PBE+D3(BJ) gives theta-Al2O3(100) in #12 (11.6 Å film) (remark: doubtful: it includes the strain energy of another functional's geometry) a surface energy of 0.95 J/m2. In experiments on Al2O3 (phase not stated), the mean surface energy is 0.905 J/m² (polycrystal). PBEsol predicts that Cd2GeSiO6 in #146 has an arithmetic mean of the Voigt and Reuss shear moduli of 60.84 GPa, a Young's modulus (Voigt–Reuss–Hill average) of 163.6 GPa, an elastic tensor component C11 of 332.8 GPa, an elastic tensor component C12 of 148.9 GPa, an elastic tensor component C13 of 100.6 GPa and an elastic tensor component C33 of 247.2 GPa. r2SCAN predicts that LiHg3(0001) in #194 (9.6 Å film) has a surface energy of 0.46 J/m2. PBE gives FeB(001) in #63 (10.3 Å film) a density of states within about 0.2 eV of the Fermi energy of 0.774 states/eV per atom, a spin polarization near E_F of -52.30 % and a maximum spin magnetic moment on a single atom of 1.785 μB. PBE+rVV10L gives NbW2CrP2 in #99 a density of states within about 0.2 eV of the Fermi energy of 0.545 states/eV per atom. r2SCAN gives a substitutional gallium impurity at the cadmium site (site 1 of 5) in Cd5Zn3S4Se4 in #8 (20% Ga) a unit cell dimension a of 26.57 angstrom, a b-axis lattice constant of 4.239 angstrom, a cell parameter along the c axis of 6.978 angstrom, a ⟨d_NN⟩ (dopant site, 4-fold coordination) of 2.428 angstrom and a volume change per atom of -1.109 %. PBE predicts that a (10-10) film of CrFe2 (about 10 Å thick ({211} on the underlying cubic axes), with Ru for the outermost Fe) (remark: doubtful) has a density of states within about 0.2 eV of the Fermi energy of 1.053 states/eV per atom, a spin polarization near E_F of -4.82 % and a maximum spin magnetic moment on a single atom of 2.052 μB. r2SCAN+D4 gives a neutral missing tellurium atom in HgTe in #154 (under +2.25% of biaxial strain in the (0001) plane, 24-atom cell, Te-rich) (remark: doubtful: it includes the strain energy of another functional's geometry) a defect formation energy of 1.05 eV.